Simulation summary

- RhCuZn4 in No. 63: r2SCAN states at the Fermi level per eV per atom of its element (Rh 4d) 0.62, states at the Fermi level per eV per atom of its element (Cu 3d) 0.11, states at the Fermi level per eV per atom of its element (Zn 3d) 0.009
- CaLaPd2 in Fm-3m: r2SCAN states at the Fermi level per eV per atom of its element (Ca 3d) 0.26, states at the Fermi level per eV per atom of its element (La 5d) 1.05, states at the Fermi level per eV per atom of its element (La 4f) 0.060, states at the Fermi level per eV per atom of its element (Pd 4d) 0.14
- γ-MoNi3: r2SCAN states at the Fermi level per eV per atom of its element (Mo 4d) 1.05, states at the Fermi level per eV per atom of its element (Ni 3d) 0.56
- CaRhAs in No. 139: r2SCAN states at the Fermi level per eV per atom of its element (Ca 3d) 0.24, states at the Fermi level per eV per atom of its element (Rh 4d) 0.93, states at the Fermi level per eV per atom of its element (As 4s) 0.033, states at the Fermi level per eV per atom of its element (As 4p) 0.37
- VCrPd6 in No. 123: r2SCAN states at the Fermi level per eV per atom of its element (V 3d) 1.47, states at the Fermi level per eV per atom of its element (Cr 3d) 1.25, states at the Fermi level per eV per atom of its element (Pd 4d) 0.75
- quadruple perovskite LaCu3Mn4O12: r2SCAN+U states at the Fermi level per eV per atom of its element (La 5d) 0.004, states at the Fermi level per eV per atom of its element (La 4f) 0.004, states at the Fermi level per eV per atom of its element (Cu 3d) 0.050, states at the Fermi level per eV per atom of its element (Mn 3d) 0.39, states at the Fermi level per eV per atom of its element (O 2p) 0.080
- Ti4Nb2C3As3 in No. 15: r2SCAN states at the Fermi level per eV per atom of its element (Ti 3d) 0.63, states at the Fermi level per eV per atom of its element (Nb 4d) 0.54, states at the Fermi level per eV per atom of its element (C 2p) 0.076, states at the Fermi level per eV per atom of its element (As 4s) 0.013, states at the Fermi level per eV per atom of its element (As 4p) 0.22
- Ti2Te2S in No. 11: r2SCAN states at the Fermi level per eV per atom of its element (Ti 3d) 0.88, states at the Fermi level per eV per atom of its element (Te 5s) 0.005, states at the Fermi level per eV per atom of its element (Te 5p) 0.13, states at the Fermi level per eV per atom of its element (S 3p) 0.058
- MgIr3Al2 in No. 65: r2SCAN states at the Fermi level per eV per atom of its element (Ir 5d) 0.19, states at the Fermi level per eV per atom of its element (Al 3p) 0.10
- Nb4NiAs in No. 124: r2SCAN states at the Fermi level per eV per atom of its element (Nb 4d) 0.85, states at the Fermi level per eV per atom of its element (Ni 3d) 0.64, states at the Fermi level per eV per atom of its element (As 4s) 0.017, states at the Fermi level per eV per atom of its element (As 4p) 0.062
- Yb3Cu4Si4 in No. 71: r2SCAN states at the Fermi level per eV per atom of its element (Yb 5d) 0.41, states at the Fermi level per eV per atom of its element (Yb 4f) 3.45, states at the Fermi level per eV per atom of its element (Cu 3d) 0.15, states at the Fermi level per eV per atom of its element (Si 3p) 0.40
- MgRh3In2 in No. 164: r2SCAN states at the Fermi level per eV per atom of its element (Rh 4d) 0.36, states at the Fermi level per eV per atom of its element (In 5s) 0.017, states at the Fermi level per eV per atom of its element (In 5p) 0.10
- SrAg3Co4O12 in No. 204: r2SCAN+U states at the Fermi level per eV per atom of its element (Ag 4d) 0.044, states at the Fermi level per eV per atom of its element (Sr 4d) 0.006, states at the Fermi level per eV per atom of its element (Co 3d) 0.18, states at the Fermi level per eV per atom of its element (O 2p) 0.12
- Au4Si in No. 229: r2SCAN states at the Fermi level per eV per atom of its element (Au 5d) 0.045, states at the Fermi level per eV per atom of its element (Si 3p) 0.098
- SrCa2LaS4 in No. 10: r2SCAN states at the Fermi level per eV per atom of its element (Sr 4d) 0.28, states at the Fermi level per eV per atom of its element (Ca 3d) 0.24, states at the Fermi level per eV per atom of its element (La 5d) 0.94, states at the Fermi level per eV per atom of its element (La 4f) 0.11, states at the Fermi level per eV per atom of its element (S 3p) 0.035
- BiCuSnS4 in Imma: r2SCAN states at the Fermi level per eV per atom of its element (Bi 6s) 0.023, states at the Fermi level per eV per atom of its element (Bi 6p) 0.001, states at the Fermi level per eV per atom of its element (Cu 3d) 0.043, states at the Fermi level per eV per atom of its element (Sn 5s) 0.007, states at the Fermi level per eV per atom of its element (Sn 5p) 0.001, states at the Fermi level per eV per atom of its element (S 3p) 0.035
- ZrNb3 in No. 63: r2SCAN states at the Fermi level per eV per atom of its element (Zr 4d) 1.08, states at the Fermi level per eV per atom of its element (Nb 4d) 1.11
- RhGa5 in I4/mcm: r2SCAN states at the Fermi level per eV per atom of its element (Rh 4d) 0.26, states at the Fermi level per eV per atom of its element (Ga 4s) 0.088, states at the Fermi level per eV per atom of its element (Ga 4p) 0.30
- Ba4Sr15Mg in No. 123: r2SCAN states at the Fermi level per eV per atom of its element (Ba 5d) 0.36, states at the Fermi level per eV per atom of its element (Sr 4d) 0.55
- Y3Mg3CuAg2 in No. 189: r2SCAN states at the Fermi level per eV per atom of its element (Y 4d) 1.39, states at the Fermi level per eV per atom of its element (Cu 3d) 0.081, states at the Fermi level per eV per atom of its element (Ag 4d) 0.057
- Y2CuIn8 in No. 123: r2SCAN states at the Fermi level per eV per atom of its element (Y 4d) 0.47, states at the Fermi level per eV per atom of its element (Cu 3d) 0.098, states at the Fermi level per eV per atom of its element (In 5s) 0.090, states at the Fermi level per eV per atom of its element (In 5p) 0.23
- SrIr2Sb2 in C2/m: r2SCAN states at the Fermi level per eV per atom of its element (Sr 4d) 0.19, states at the Fermi level per eV per atom of its element (Ir 5d) 0.38, states at the Fermi level per eV per atom of its element (Sb 5s) 0.041, states at the Fermi level per eV per atom of its element (Sb 5p) 0.23
- Mn5FeCo4 in No. 123: r2SCAN states at the Fermi level per eV per atom of its element (Mn 3d) 0.50, states at the Fermi level per eV per atom of its element (Fe 3d) 0.88, states at the Fermi level per eV per atom of its element (Co 3d) 0.54
- Ca4In2Al in R-3m: r2SCAN states at the Fermi level per eV per atom of its element (Ca 3d) 0.19, states at the Fermi level per eV per atom of its element (In 5s) 0.007, states at the Fermi level per eV per atom of its element (In 5p) 0.59, states at the Fermi level per eV per atom of its element (Al 3p) 0.13
- Ti2Co3Ni in No. 166: r2SCAN states at the Fermi level per eV per atom of its element (Ti 3d) 1.00, states at the Fermi level per eV per atom of its element (Co 3d) 0.67, states at the Fermi level per eV per atom of its element (Ni 3d) 0.41
- ScCuZn2 in No. 63: r2SCAN states at the Fermi level per eV per atom of its element (Sc 3d) 1.04, states at the Fermi level per eV per atom of its element (Cu 3d) 0.067, states at the Fermi level per eV per atom of its element (Zn 3d) 0.011
- La2Cu2Ga3 in C2/m: r2SCAN states at the Fermi level per eV per atom of its element (La 5d) 0.82, states at the Fermi level per eV per atom of its element (La 4f) 0.098, states at the Fermi level per eV per atom of its element (Cu 3d) 0.12, states at the Fermi level per eV per atom of its element (Ga 4s) 0.033, states at the Fermi level per eV per atom of its element (Ga 4p) 0.48
- Ba2Pd4AgIn3 in No. 115: r2SCAN states at the Fermi level per eV per atom of its element (Ba 5d) 0.51, states at the Fermi level per eV per atom of its element (Pd 4d) 0.19, states at the Fermi level per eV per atom of its element (Ag 4d) 0.041, states at the Fermi level per eV per atom of its element (In 5s) 0.076, states at the Fermi level per eV per atom of its element (In 5p) 0.71
- Cu3SbTe4 in No. 31: r2SCAN+rVV10 states at the Fermi level per eV per atom of its element (Cu 3d) 0.21, states at the Fermi level per eV per atom of its element (Sb 5s) 0.24, states at the Fermi level per eV per atom of its element (Sb 5p) 0.081, states at the Fermi level per eV per atom of its element (Te 5s) 0.011, states at the Fermi level per eV per atom of its element (Te 5p) 0.49
- Pd2Au3Bi4 in C2/m: r2SCAN states at the Fermi level per eV per atom of its element (Pd 4d) 0.23, states at the Fermi level per eV per atom of its element (Au 5d) 0.095, states at the Fermi level per eV per atom of its element (Bi 6s) 0.032, states at the Fermi level per eV per atom of its element (Bi 6p) 0.52
- Sc6Rh5Zn in No. 71: r2SCAN states at the Fermi level per eV per atom of its element (Sc 3d) 0.43, states at the Fermi level per eV per atom of its element (Rh 4d) 0.32, states at the Fermi level per eV per atom of its element (Zn 3d) 0.019
- NaYbSe2 in R-3m: r2SCAN states at the Fermi level per eV per atom of its element (Yb 5d) 0.032, states at the Fermi level per eV per atom of its element (Yb 4f) 2.06, states at the Fermi level per eV per atom of its element (Se 4p) 0.43